Q: What does r2SCAN meta-GGA give for magnesium arsenide (#137)?
A: The calculated band gap is 1.80 eV.
In the lab, Mg3As2 (cubic, Ia-3) shows a band gap of 2.6 eV.

Q: What does r2SCAN meta-GGA give for CoErHfSi2 (#12) (non-spin-polarized) (remark: 4f levels left out)?
A: The calculated band gap is 0.00 eV.

Q: What does r2SCAN meta-GGA give for B27Ta4 (#164) (non-spin-polarized)?
A: The calculated band gap is 0.00 eV.

Q: What does HSE06 hybrid DFT give for B3CaLaN6Th (#2)?
A: The calculated band gap is 2.99 eV.